Relaxed structures from a DFT study of interstitial O near the interface of SiO2 on the polar faces of Al0.25Ga0.75N

They can include metastable forms and reference structures, such as a clean host or a free molecule. Learned potentials proposed many of the starting structures, and made any amorphous part.

A periodic cell (Al40Ga118H12N150O147Si66, charge +1, net moment 1 μB), relaxed in HSE06:
533
Lattice="11.0371 11.4701 0 -11.9201 11.4701 0 0.8757 -0.6175 24.9292" pbc="T T T"
H -7.81 14.235 0.005
N 2.307 8.847 0.422
N -2.97 7.186 0.474
N -9.172 8.846 0.453
N -3.411 18.656 0.501
N 0.2 6.415 0.615
N -6.849 11.069 0.601
N 4.628 11.071 0.598
N -2.056 4.16 0.681
N -6.043 7.946 0.677
N 5.43 7.94 0.707
N -2.518 15.639 0.685
N -5.708 16.412 0.68
N 5.817 16.37 0.739
N 2.871 17.197 0.717
N -0.266 17.918 0.711
N -0.707 9.569 0.833
N -3.685 10.334 0.848
N -1.115 1.125 0.941
N 1.043 3.367 0.896
N 7.785 10.321 0.854
N -10.043 11.871 0.899
N 1.45 11.898 0.868
N -1.544 12.611 0.932
N -4.696 13.397 0.852
N 6.79 13.378 0.873
N 0.601 14.873 0.857
N -1.163 21.032 0.863
N 3.278 5.676 0.963
N -7.793 14.126 1.011
N 3.705 14.175 0.957
Ga -3.432 5.414 1.243
Ga 1.896 7.052 1.25
Ga -1.154 7.701 1.185
Ga -7.375 9.296 1.224
Ga 4.091 9.317 1.228
Ga -0.305 4.699 1.327
Ga -4.243 8.518 1.303
Ga 7.234 8.524 1.332
Al -10.424 10.051 1.309
Al 1.063 10.079 1.283
Ga 3.311 12.333 1.325
Ga -0.755 16.175 1.348
Ga -3.883 16.887 1.259
Ga 1.496 18.504 1.274
Ga -1.604 19.182 1.254
Ga -2.462 2.401 1.416
Al 5.037 6.204 1.428
Al -1.979 10.858 1.437
Ga -5.116 11.567 1.359
Ga 6.356 11.564 1.364
Ga -8.174 12.287 1.363
Ga -2.9 13.871 1.414
Ga 2.358 15.454 1.427
Al 4.596 17.651 1.369
Al 0.577 1.634 1.493
Al 9.485 10.851 1.454
Al 0.156 13.134 1.463
Ga -6.018 14.666 1.459
Ga 5.478 14.652 1.502
Ga 2.764 3.877 1.577
N -3.431 5.454 3.231
N 1.985 7.013 3.241
N -1.182 7.713 3.175
N -4.306 8.489 3.248
N -7.362 9.227 3.22
N 4.114 9.23 3.22
N 1.116 9.985 3.192
N -3.89 16.921 3.232
N -1.641 19.188 3.222
N 0.665 21.448 3.218
N 0.624 1.633 3.347
N -0.295 4.692 3.276
N 5.019 6.225 3.306
N 7.165 8.486 3.267
N -2.022 10.795 3.305
N 9.446 10.79 3.322
N -5.139 11.567 3.301
N 6.339 11.562 3.307
N -8.189 12.313 3.318
N 3.293 12.331 3.289
N 0.192 13.118 3.322
N -2.939 13.88 3.348
N -0.747 16.165 3.287
N 4.577 17.693 3.27
N 1.539 18.485 3.256
N 8.54 13.879 3.354
N -6.005 14.69 3.382
N 5.476 14.682 3.411
N 2.374 15.474 3.359
N 2.805 3.966 3.472
Ga -0.685 9.495 3.848
Ga -2.078 4.217 3.923
Al 3.264 5.745 3.931
Ga 0.175 6.48 3.874
Ga -2.947 7.226 3.878
Al -6.041 7.989 3.863
Al 5.43 7.998 3.886
Al 2.392 8.759 3.883
Ga -3.808 10.278 3.912
Ga 7.663 10.279 3.93
Ga -6.892 11.012 3.932
Ga 4.579 11.027 3.925
Ga -9.969 11.791 3.903
Ga 1.516 11.803 3.878
Ga -1.587 12.595 3.928
Ga 9.878 12.589 3.945
Ga 3.689 14.134 3.948
Ga 0.597 14.911 3.947
Ga -2.522 15.683 3.927
Al -5.594 16.445 3.94
Al 5.891 16.452 3.917
Al 2.833 17.224 3.909
Ga -0.266 17.953 3.883
Ga -3.401 18.693 3.903
Al 1.953 20.227 3.892
Ga -1.134 20.969 3.877
Ga 1.01 3.424 3.989
Ga -4.706 13.355 3.963
Ga 6.774 13.35 3.973
Ga -7.772 14.108 3.983
N 3.239 5.761 5.825
N 0.194 6.451 5.844
N -2.943 7.25 5.831
N -6.053 8.028 5.772
N 5.421 8.03 5.787
N 2.411 8.739 5.806
N -0.695 9.511 5.795
N -9.977 11.809 5.84
N 1.503 11.812 5.818
N -5.588 16.442 5.825
N 5.893 16.447 5.81
N 2.8 17.229 5.808
N -3.393 18.716 5.849
N 1.971 20.209 5.814
N -1.141 20.982 5.819
N 0.99 3.439 5.907
N -2.03 4.217 5.868
N -3.847 10.312 5.865
N 7.627 10.309 5.88
N -6.87 11.005 5.889
N 4.603 11.01 5.884
N -1.594 12.584 5.859
N 9.879 12.58 5.874
N -4.724 13.314 5.896
N 6.755 13.311 5.904
N -7.789 14.113 5.91
N 3.679 14.123 5.883
N 0.56 14.917 5.874
N -2.474 15.688 5.868
N -0.248 17.923 5.851
Al 1.932 6.985 6.427
Ga 1.061 10.034 6.449
Ga -2.038 10.78 6.44
Al 1.495 18.452 6.423
Ga 0.616 1.616 6.49
Ga 2.786 3.957 6.459
Al -0.294 4.7 6.464
Ga -3.391 5.469 6.51
Ga 5.017 6.25 6.51
Ga -1.167 7.746 6.454
Ga -4.293 8.509 6.488
Ga 7.181 8.509 6.505
Al -7.326 9.251 6.452
Al 4.146 9.258 6.454
Ga 9.435 10.779 6.458
Al -5.145 11.559 6.482
Al 6.328 11.56 6.488
Ga -8.213 12.304 6.492
Ga 3.262 12.315 6.478
Ga 0.182 13.095 6.469
Ga -2.932 13.868 6.454
Ga 8.544 13.871 6.46
Ga -6.011 14.657 6.506
Ga 5.461 14.662 6.486
Ga 2.345 15.432 6.454
Al -0.73 16.168 6.453
Ga -3.834 16.935 6.524
Ga 4.579 17.72 6.497
Ga -1.611 19.213 6.465
Ga 0.62 21.498 6.464
N -0.293 4.671 8.342
N 1.933 6.963 8.326
N -0.733 16.137 8.334
N 1.494 18.43 8.323
N 0.652 1.575 8.426
N 2.815 3.919 8.392
N -1.196 7.773 8.398
N -7.293 9.23 8.362
N 4.183 9.233 8.363
N -10.408 10.091 8.424
N 1.071 10.095 8.411
N -2.034 10.767 8.374
N 9.443 10.765 8.389
N -5.153 11.579 8.375
N 6.323 11.578 8.38
N -8.243 12.352 8.44
N 3.235 12.356 8.429
N 0.213 13.048 8.409
N -2.938 13.856 8.37
N 8.54 13.856 8.376
N 5.428 14.7 8.437
N 2.373 15.39 8.386
N -1.639 19.24 8.408
N -3.438 5.446 8.46
N -6.412 6.246 8.488
N 5.066 6.247 8.497
N -4.337 8.482 8.451
N 7.139 8.482 8.463
N -6.047 14.698 8.451
N -3.88 16.914 8.471
Ga 0.12 6.466 8.939
Ga 2.385 8.763 8.912
Al -7.8 14.146 8.941
Al 3.68 14.148 8.936
Ga -0.318 17.931 8.937
Ga 1.947 20.229 8.912
Ga 1.035 3.391 9.037
Ga -2.061 4.167 9.018
Ga 3.28 5.684 9.03
Ga -3.813 10.282 8.994
Ga 7.662 10.283 9.004
Ga -6.909 11.039 9.023
Ga 4.565 11.043 9.024
Al 1.518 11.84 9.041
Ga -1.606 12.571 8.964
Ga 9.869 12.571 8.976
Ga -4.705 13.378 9.024
Ga 6.769 13.381 9.021
Ga 0.595 14.86 9.033
Ga -2.499 15.634 9.017
Ga 2.842 17.154 9.026
Ga -2.959 7.241 9.098
Al -6.048 8.006 9.144
Ga -0.696 9.538 9.069
Al -9.96 11.836 9.052
Al -5.595 16.423 9.141
Al 5.884 16.423 9.13
Ga -3.401 18.71 9.108
Ga -1.138 21.006 9.08
Al 5.426 8.009 9.151
N 2.362 8.689 10.844
N -7.831 14.194 10.776
N 3.648 14.194 10.771
N 1.922 20.155 10.844
N -2.043 4.105 10.925
N 0.158 6.488 10.86
N -3.78 10.29 10.911
N 7.697 10.291 10.918
N -1.619 12.585 10.865
N 9.859 12.585 10.876
N -2.485 15.574 10.925
N -0.281 17.955 10.859
N 0.993 3.308 10.98
N 3.206 5.724 11.01
N -2.94 7.242 11.036
N -6.943 11.02 11.007
N 4.532 11.022 11.01
N -9.926 11.855 10.999
N 1.552 11.856 10.991
N -4.662 13.382 10.969
N 6.814 13.384 10.968
N 0.551 14.777 10.977
N 2.767 17.191 11.007
N -3.382 18.711 11.045
N -6.13 8.076 11.133
N 5.346 8.079 11.138
N -0.648 9.579 11.066
N -5.605 16.401 11.099
N 5.877 16.4 11.089
N -1.089 21.048 11.076
Al 1.878 6.955 11.167
Al 1.44 18.421 11.166
Ga -0.28 4.672 11.519
Ga -2.042 10.831 11.531
Ga 9.436 10.83 11.542
Ga -5.123 11.58 11.514
Ga 6.354 11.582 11.515
Ga -8.116 12.466 11.489
Ga 3.361 12.469 11.488
Al 0.107 13.006 11.548
Al -2.894 13.837 11.544
Al 8.582 13.839 11.547
Ga -0.721 16.141 11.519
Al 0.549 1.538 11.553
Ga 2.75 3.892 11.643
Al -7.531 9.33 11.643
Ga -10.297 10.046 11.565
Ga 1.178 10.049 11.561
Ga -6.097 14.549 11.573
Ga 5.38 14.551 11.573
Ga 2.309 15.36 11.642
Ga -3.316 5.407 11.657
Ga -1.145 7.738 11.732
Ga -4.256 8.54 11.674
Ga 7.221 8.541 11.68
Al 3.943 9.333 11.651
Ga -3.758 16.876 11.661
Ga -1.584 19.206 11.737
Ga 4.973 6.219 11.796
Ga 4.536 17.684 11.79
O -6.842 13.457 13.027
O 4.629 13.463 13.03
O -8.791 9.726 13.095
O 2.683 9.714 13.104
O 0.232 0.945 13.167
H 2.806 3.786 13.166
O -0.213 12.401 13.158
O -2.603 13.598 13.233
O 8.872 13.605 13.237
H 2.361 15.25 13.165
O -0.102 5.147 13.254
H -0.94 7.855 13.251
O -4.994 11.39 13.282
O 6.492 11.401 13.283
O -0.55 16.619 13.254
H -1.376 19.317 13.256
O -2.788 5.256 13.372
O -3.956 8.914 13.442
O 7.525 8.92 13.446
O -3.237 16.719 13.378
O 4.969 6.076 13.624
O 4.544 17.512 13.617
O -2.406 11.037 13.721
O 9.079 11.042 13.717
Si -1.625 12.543 13.941
Si 9.853 12.552 13.943
Si -3.988 10.404 14.028
Si 7.495 10.411 14.028
Si -1.402 5.238 14.184
Si -1.849 16.703 14.186
Si -6.724 13.735 14.638
Si 4.76 13.741 14.642
O 2.839 19.157 14.624
O 3.259 7.698 14.685
Si -8.487 9.262 14.671
Si 2.994 9.278 14.689
O -5.556 14.878 14.79
O 5.934 14.881 14.779
O -7.121 10.047 14.943
O 4.377 10.052 14.918
Si 4.132 6.356 14.969
Si 3.701 17.817 14.954
O -8.202 14.166 15.131
O -1.321 4.001 15.217
O 2.997 5.216 15.22
O -1.395 6.548 15.171
O 3.288 14.18 15.152
O -1.763 15.465 15.215
O 2.558 16.69 15.222
O -1.848 18.011 15.178
O -0.853 1.456 15.477
O -4.572 10.464 15.548
O 6.916 10.475 15.549
O -1.288 12.922 15.473
O -6.317 12.48 15.557
O 5.166 12.484 15.558
O 1.149 3.228 15.676
O 0.713 14.698 15.668
Si 2.681 3.738 15.797
O -9.643 9.505 15.776
O 1.861 9.571 15.807
Si 5.372 10.916 15.849
Si 2.242 15.217 15.811
O -3.734 5.58 15.896
Si -6.112 10.913 15.854
O -4.183 17.034 15.907
Si -0.416 2.947 16
Si -0.85 14.414 15.994
Si -4.808 15.521 16.083
Si 6.676 15.536 16.07
O 5.041 6.548 16.34
O -6.438 6.563 16.327
Si -2.54 6.659 16.286
Si -2.996 18.118 16.291
O 8.591 8.238 16.522
O -2.851 8.254 16.525
O -0.584 9.669 16.644
O -1.044 21.077 16.641
O -3.784 14.459 16.742
O 7.693 14.475 16.737
Si 0.489 20.813 17.123
Si 0.945 9.415 17.15
O -5.992 15.715 17.177
O 5.483 15.729 17.154
Si -2.026 9.389 17.35
Si 9.428 9.363 17.347
O 4.9 10.559 17.346
O 2.978 3.783 17.364
O -6.575 10.578 17.361
O 2.507 15.276 17.382
O -0.858 3.046 17.567
O -2.905 10.727 17.636
O 8.587 10.723 17.633
O -1.291 14.517 17.561
Si 5.583 5.744 17.674
O -2.021 6.169 17.741
Si 5.143 17.226 17.66
O -2.471 17.641 17.749
O 1.058 7.959 17.902
O 0.615 19.365 17.887
Si -2.411 2.957 18.07
Si -2.841 14.422 18.069
O -10.071 10.483 18.189
O 1.409 10.554 18.227
O -4.567 6.269 18.492
O 6.907 6.256 18.514
Si 3.102 4.619 18.713
O 4.373 5.625 18.732
Si 2.684 16.078 18.747
O 3.941 17.103 18.724
O -1.609 8.915 18.846
O -2.1 20.347 18.847
O 1.797 5.549 18.914
Si -3.056 5.766 18.918
Si -6.55 11.045 18.901
Si 4.922 11.005 18.896
O -3.016 13.048 18.876
O 8.434 13.048 18.865
Si -3.498 17.227 18.928
Si -3.458 11.51 18.963
Si 8.012 11.504 18.954
O 1.39 17.013 19.01
O -2.897 4.156 19.063
O 4.026 12.345 19.094
O -7.456 12.386 19.096
O -3.334 15.617 19.063
Si 1.367 7.07 19.245
O 6.441 11.407 19.179
O -5.034 11.453 19.189
Si 0.935 18.538 19.267
Si -10.285 11.075 19.688
O 2 1.176 19.795
O 3.339 3.436 19.782
O 4.442 9.725 19.794
O -7.025 9.789 19.831
Si 1.231 11.09 19.759
O 2.943 14.888 19.793
O 2.613 7.784 19.984
O 1.665 12.628 19.997
Si -8.454 13.318 19.978
O 2.146 19.328 19.994
O 11.159 10.827 20.14
Si 3.146 13.314 20.066
Si -1.535 9.843 20.179
Si 9.91 9.819 20.168
O -0.302 10.875 20.184
O -2.575 6.486 20.278
O 0.098 6.894 20.261
O -2.838 10.776 20.269
O 8.632 10.778 20.266
O -3.013 17.925 20.302
O -0.346 18.381 20.268
Si -8.236 9.147 20.704
Si 3.257 9.08 20.697
O 2.119 10.22 20.791
O -9.351 10.32 20.77
Si -1.297 7.128 21.037
Si -1.739 18.594 21.045
O -1.444 8.717 21.314
O -1.92 20.179 21.319
O -7.864 13.279 21.486
O 3.935 13.367 21.472
O 5.338 11.216 22.12
O 3.616 8.606 22.227
O -7.859 8.725 22.236
O -5.988 11.431 22.168
O -6.345 15.788 22.471
O 2.77 4.981 22.634
O -1.372 6.471 22.552
Si -6.868 12.683 22.55
Si 4.821 12.652 22.589
O -1.792 17.955 22.572
Si 4.249 5.017 23.16
O 6.107 8.628 23.19
O -5.353 8.68 23.163
O -5.855 13.827 23.238
O 4.951 15.705 23.224
O 1.144 18.776 23.244
O 0.064 4.252 23.284
O 1.486 7.387 23.29
O -3.073 15.621 23.346
O -0.4 15.745 23.297
O 2.349 16.176 23.344
O -1.268 1.926 23.383
O -2.66 4.134 23.39
O -4.076 6.288 23.381
O -1.721 13.398 23.397
O 6.019 13.433 23.356
O -4.493 17.697 23.43
O 1.537 0.879 23.547
Ga 1.247 5.588 23.539
O 4.793 6.488 23.534
Si 2.663 8.427 23.542
Ga 6.018 10.38 23.547
O 1.111 12.389 23.526
O 4.241 18.114 23.54
O -2.75 8.348 23.57
O 8.685 8.32 23.583
O 2.034 9.923 23.647
O 10.335 10.334 23.637
Ga -5.453 10.41 23.562
O -1.136 10.363 23.625
O -3.706 10.935 23.603
O 7.763 10.895 23.581
Ga -4.855 15.595 23.641
Si 2.266 19.857 23.558
Si -2.516 6.759 23.666
O -9.501 9.854 23.696
O 3.692 12.187 23.737
Ga 6.608 15.204 23.716
Ga 0.791 17.039 23.687
Si -2.911 18.226 23.699
Si -1.237 3.471 23.794
Si -5.321 7.268 23.83
O -7.821 12.091 23.751
Si -1.676 14.941 23.801
Si 3.794 16.568 23.845
Ga -0.216 0.586 23.893
Si 6.18 7.244 23.881
Ga -0.63 12.073 23.882
Si 8.864 9.849 24.017
Si -2.603 9.87 24.012
Si 2.293 11.465 24.043
Si -9.238 11.393 24.081
O 4.23 4.291 24.648
H 0.113 9.057 24.744
H 1.989 2.698 24.808
H -3.779 12.732 24.76
H 7.628 12.733 24.779
H 1.502 14.234 24.763
H -0.334 20.515 24.774
H 4.669 13.591 24.874
